Y$_7$Cu$_{16}$TiO$_{32}$ (space group P1)
functional: r2SCAN+U
bulk modulus K: 175 GPa

Mg2Pt5Ge (space group Cmmm)
functional: r2SCAN
bulk modulus K: 189 GPa

SrMg (space group Pm-3m)
functional: r2SCAN
bulk modulus K: 21 GPa

Mo$_2$RuB$_2$ (space group P4/mnc)
functional: r2SCAN
bulk modulus K: 332 GPa

Ca$_2$MnTaO$_6$ (space group P2$_1$/m)
functional: r2SCAN+U
bulk modulus K: 160 GPa

Sc3Ni4Ge4 (space group Immm)
functional: r2SCAN
bulk modulus K: 140 GPa

strontium yttrium niobate (space group P2$_1$/c)
functional: r2SCAN
bulk modulus K: 147 GPa

Cu$_{15}$Ge$_4$ (space group I-43d)
functional: r2SCAN
bulk modulus K: 147 GPa

Sc$_{17}$NbMo$_3$O$_{36}$ (space group P1)
functional: r2SCAN
bulk modulus K: 178 GPa

Y$_5$CuS$_4$ (space group C2/m)
functional: r2SCAN
bulk modulus K: 86 GPa

Y$_{16}$CoW$_7$O$_{48}$ (space group P1)
functional: r2SCAN
bulk modulus K: 147 GPa

Zr$_3$GaC (space group Cmcm)
functional: r2SCAN
bulk modulus K: 140 GPa